Simulation summary

r2SCAN+rVV10 predicts that the band of the antisymmetric C-H stretch of CH3 bonded to O (6 modes per cell) at the reacting site after the step O-H* + Hf(OMe)4 → O-Hf(OMe)3* + MeOH on (101) surface of α-cristobalite SiO2 with 4.9 Q³ silanols/nm² (1.6 nm² cell) (remark: not checked against measurements; the product may have lower forms) has a per-cell infrared absorption intensity for light polarized normal to the surface of 38 km/mol.
rev-vdW-DF2 predicts that the band of the rock of SiH3 bonded to Ge (2 modes per cell) at the reacting site after the step SiH3Cl(g) → SiH3* + Cl* (at the two atoms of one dimer (bare Ge and bare Ge)) on Si(001)-2×1 with all other surface sites capped by H (2.4 nm² cell) (remark: not checked against measurements; the product may have lower forms) has a per-cell infrared absorption intensity for light polarized normal to the surface of 1.0 km/mol.